DFT results

Ag$_2$ZnSiTe$_4$ [I$\bar{4}$] | DFT-r2SCAN | formation energy: -0.23 eV per atom
K$_2$CuNpO$_6$ [I4/m] | r2SCAN+U | calculated minimum direct band gap: 0.64 eV
CuAsSe [Pnma], (201) face | DFT-r2SCAN | work function: 4.66 eV
wurtzite beryllium selenide | r2SCAN+rVV10 | volume per atom: 17.1 Å^3/atom
AgAuAs$_2$Te$_2$ [P$\bar{1}$] | r2SCAN's bands fitted to HSE06's (with spin-orbit coupling) | SOC-included HSE06 gap of the input bands: 0.50 eV
MgNi2O3 [Immm] | Boltzmann equation in r2SCAN+U | off-diagonal share of the phonon thermal conductivity at 300 K in an r2SCAN+U BTE calculation: 0.94 % | mode-averaged phonon linewidth normalized by frequency at 300 K in r2SCAN with a Hubbard U correction: 1.1 %
Pd$_5$TlTe$_2$ [I4/mmm] | r2SCAN+rVV10 | incompressibility: 49 GPa
PbSe$_4$ [P2$_1$2$_1$2$_1$] | r2SCAN+rVV10 | formation energy: -0.24 eV per atom